DFT results

| formula | space group | case | theory | remark | result |
|---|---|---|---|---|---|
| LiSbO2 | P4/nmm | - | r2SCAN+D3(BJ) | - | optical absorption threshold at 10 per micron 1.532 eV; R at 589 nm 21.20 %; index of refraction n for 589 nm light 2.510; 589 nm extinction coefficient 0.649; index of refraction n for 193 nm light 1.632; 193 nm extinction coefficient 1.127 |
| HfPd8 | I4/mmm | uniaxial [001] strain of +3% | DFT-r2SCAN | - | D(E) averaged from about 0.2 eV below to about 0.2 eV above EF 0.908 states/eV per atom; elastic strain energy 4.001 meV/atom; applied uniaxial stress (σ > 0 for tension) 2.680 GPa |
| RuPtCoAl3 | P4mm | - | DFT-PBEsol | - | D(E) averaged from about 0.2 eV below to about 0.2 eV above EF 0.344 states/eV per atom; spin polarisation near the Fermi level 5.28 %; maximum atom-resolved spin moment 0.302 μB |
| Sc2Co3Al | P63/mmc | on the lattice of Sc2Co3In | DFT-PBEsol | - | bulk modulus B 86 GPa |
| β-Cr2N | P-31m | at 12 GPa | TASK | - | D(E) averaged from about 0.2 eV below to about 0.2 eV above EF 0.959 states/eV per atom |
| PuPd2Si2 | I4/mmm | +1.6% isotropic strain within the (110) plane | DFT-HSE06 | doubtful: the result may have an error that comes from the set-up or the analysis | maximum atom-resolved spin moment 4.814 μB |
| CuIn2Bi | R3m | at a pressure of 6 GPa | DFT-PBEsol | - | V/N 22.0 Å³/atom |
| TiBr2Cl | Amm2 | - | v2-sregTM | - | theoretical bandgap 0.41 eV |
| Ru2Ag2Co | R3m | - | DFT-r2SCAN | doubtful: it includes the strain energy of another functional's geometry | heat of formation 0.28 eV atom⁻¹ |
| CsNaCd2Sb2 | P-3m1 | - | PET-MAD-S 1.6 (machine-learned potential) | - | Voigt–Reuss–Hill shear modulus 14.87 GPa; Hill-averaged Young's modulus 36.90 GPa; C11 58.64 GPa; C12 16.55 GPa; C13 13.61 GPa; C33 26.07 GPa |
| BeSe2 | Pnnm | - | SCAN+rVV10 | - | theoretical lowest direct bandgap 0.795 eV |
| Ga2ScAl3N4P2 | Cm | - | DFT-r2SCAN | - | V/N 14.4 Å³/atom |